According to optB88-vdW, an arsenic substitutional on sulfur in HfS2 (space group No. 141) (1 out of 16) has a calculated energy of the lowest unoccupied state relative to the highest occupied state of 0.000 eV.

At the HSE06 level, a ruthenium substitutional on copper (5-fold site) in α-Cu3V2O8 (1 out of 6) shows a calculated energy of the lowest unoccupied state relative to the highest occupied state of 1.196 eV, a total spin moment per cell of 5 Bohr magnetons and a maximum local spin moment of 0.857 Bohr magnetons.

According to HSE12, a sulfur substitutional on chlorine in a sheet of MnSn2O2Cl2 (1 out of 10) (remark: not the ground state) has a calculated energy of the lowest unoccupied state relative to the highest occupied state of 0.931 eV, a total spin moment per cell of 24 Bohr magnetons and a maximum local spin moment of 4.582 Bohr magnetons.

At the TPSS level, a neutral P vacancy (site 2 of 3) in Al7P3As3Sb (space group Imm2) (28-atom cell) shows a calculated energy of the lowest unoccupied state relative to the highest occupied state of 0.000 eV.

According to LDA, an oxygen substitutional on sulfur in vysotskite (PdS) (1 out of 16) has a calculated energy of the lowest unoccupied state relative to the highest occupied state of 0.000 eV.

At the HSE06 level, a hydrogen substitutional on oxygen in Ni2SiO4 spinel (12.5% H doping) shows a calculated energy of the lowest unoccupied state relative to the highest occupied state of 2.147 eV, a total spin moment per cell of 7 Bohr magnetons and a maximum local spin moment of 1.755 Bohr magnetons.

According to HSE06, Al substituting for Ge (site 9 of 9) in Sn7Ge9 (space group P1) (1 in 18) has a calculated energy of the lowest unoccupied state relative to the highest occupied state of 0.000 eV.

According to r2SCAN+D3(BJ)-ATM, V substituting for Zr in ZrO2 (space group Pca21) (1 in 16) has a calculated energy of the lowest unoccupied state relative to the highest occupied state of 1.186 eV.

At the HSE06 level, a neutral tin vacancy (site 3 of 4) in Si5GeSn4 (space group No. 44) (30-site supercell) shows a calculated energy of the lowest unoccupied state relative to the highest occupied state of 0.000 eV.

At the LDA level, a ruthenium substitutional on zinc in kesterite Cu2ZnGeS4 (space group No. 82) (1 out of 4) (remark: doubtful: the moment doesn't fit the electron count, so bands are partly filled on this k-mesh) shows a calculated energy of the lowest unoccupied state relative to the highest occupied state of 0.000 eV.

According to N12, a cobalt substitutional on copper (site 1 of 2) in kesterite Cu2ZnSnSe4 (space group No. 82) (1 out of 8) (remark: doubtful: the moment doesn't fit the electron count, so bands are partly filled on this k-mesh) has a calculated energy of the lowest unoccupied state relative to the highest occupied state of 0.000 eV.

According to DD-PBE0, a neutral Sr-on-Y antisite (6-fold site) in SrCaY4S8 (space group R3m) (28-atom cell) has a calculated energy of the lowest unoccupied state relative to the highest occupied state of 0.000 eV, a total spin moment per cell of 1 Bohr magnetons and a maximum local spin moment of 0.140 Bohr magnetons.

According to DSH, K5CoSeO2 (space group P4/mmm) has a calculated energy of the lowest unoccupied state relative to the highest occupied state of 1.641 eV and a maximum local spin moment of 2.305 Bohr magnetons.

At the PBEsol level, Ga7As5Sb2 (space group No. 1) shows a calculated energy of the lowest unoccupied state relative to the highest occupied state of 0.000 eV.

According to rVV10, the neutral arsenic self-interstitial in InGa2Al3As6 (space group No. 25) (24-site supercell) has a calculated energy of the lowest unoccupied state relative to the highest occupied state of 0.000 eV.

At the rVV10 level, a neutral Se vacancy (site 2 of 3) in W3MoS2Se6 (space group P-6m2) (36-atom cell) shows a calculated energy of the lowest unoccupied state relative to the highest occupied state of 0.209 eV.